First-principles data

With DFT-r2SCAN, we obtain for KMg2Cd2P3 in R-3m a mh* (harmonic average over directions) of 0.196 m₀.

With rVV10, we obtain for PbZnSe2 in R3m a mh* (harmonic average over directions) of 0.795 m₀, a G_VRH of 14.15 GPa, an aggregate Young's modulus Y (VRH) of 37.92 GPa, a C11 of 63.65 GPa and a C12 of 30.43 GPa.

With DFT-PBEsol, we obtain for Pd2SiGeS8 in P-1 a mh* (harmonic average over directions) of 0.883 m₀.

With r2SCAN+rVV10, we obtain for Ir3P3I5Cl in P31m (remark: doubtful: the gap is so narrow that the bands may be inverted) a mh* (harmonic average over directions) of 0.484 m₀.

With r2SCAN+D3(BJ), we obtain for ScAlO3 in R3c a mh* (harmonic average over directions) of 1.128 m₀ and a largest normal-mode wavenumber at the simulation cell's Brillouin-zone center of 730.8 cm-1.

With WC, we obtain for Mg2Ge2P3As in C2 a mh* (harmonic average over directions) of 0.239 m₀.

With MS2, we obtain for Rb2AsPS4 in P1 (remark: doubtful) a mh* (harmonic average over directions) of 2.200 m₀.

With SG4, we obtain for BaCa3Se4 in P4/mmm a mh* (harmonic average over directions) of 0.388 m₀, a G_VRH of 28.73 GPa, an aggregate Young's modulus Y (VRH) of 71.62 GPa, a C11 of 82.30 GPa and a C12 of 42.07 GPa.

With r2SCAN+D3(BJ)-ATM, we obtain for Ag2CdGeSe4 in I-4 a mh* (harmonic average over directions) of 0.251 m₀.

Calculations on YGe2NbO8 in I-4m2 with DFT-r2SCAN yield a mh* (harmonic average over directions) of 2.672 m₀.

Calculations on In2SnSe5 in P1 with DFT (LDA) yield a mh* (harmonic average over directions) of 0.293 m₀.

With mBEEF, we obtain for CsRb2BiF6 in R3 (remark: doubtful) a mh* (harmonic average over directions) of 3.306 m₀.

Calculations on InGaAlAs3 in Cm with DFT-r2SCAN yield a mh* (harmonic average over directions) of 0.160 m₀, a G_VRH of 39.66 GPa, an aggregate Young's modulus Y (VRH) of 99.73 GPa, a ν (Hill average) of 0.257 and an empirically predicted hardness HV of 5.989 GPa.

With AK13, we obtain for CsRbLi2ZrSe4 in P2 a mh* (harmonic average over directions) of 1.621 m₀.

Calculations on Ag4IClBr2 in I-4 with DFT-PBEsol yield a mh* (harmonic average over directions) of 0.490 m₀, a G_VRH of 4.17 GPa, an aggregate Young's modulus Y (VRH) of 12.04 GPa, a C11 of 39.26 GPa and a C12 of 35.11 GPa.

With DFT (LDA), we obtain for RbRhO2 in R-3m (remark: doubtful) a mh* (harmonic average over directions) of 8.855 m₀.

Calculations on BaSrCa2P2O in I4mm with DFT-PBEsol yield a mh* (harmonic average over directions) of 0.280 m₀, a G_VRH of 38.13 GPa, an aggregate Young's modulus Y (VRH) of 93.44 GPa, a C11 of 123.0 GPa and a C12 of 31.33 GPa.

Calculations on ScAl4Sb5 in I-4 with DFT (LDA) yield a mh* (harmonic average over directions) of 0.458 m₀.

Calculations on Rb2TaSBr5 in I4mm with r2SCAN+rVV10 (remark: doubtful) yield a mh* (harmonic average over directions) of 1.172 m₀.

With DFT-PBEsol, we obtain for CsRbCaBrI3 in Imm2 (remark: doubtful) a mh* (harmonic average over directions) of 1.673 m₀.

With rMS-RPBEl, we obtain for Pb3Cd2S5 in R-3m a mh* (harmonic average over directions) of 0.585 m₀.

With DFT-r2SCAN, we obtain for Au2CaGeSe2Te2 in C2 a mh* (harmonic average over directions) of 0.789 m₀.

Calculations on Al4As3Sb in Pmm2 with r2SCAN+rVV10 yield a mh* (harmonic average over directions) of 0.358 m₀.

Calculations on KLiNb2O6 in R3 with DFT-r2SCAN (remark: doubtful) yield a mh* (harmonic average over directions) of 2.305 m₀.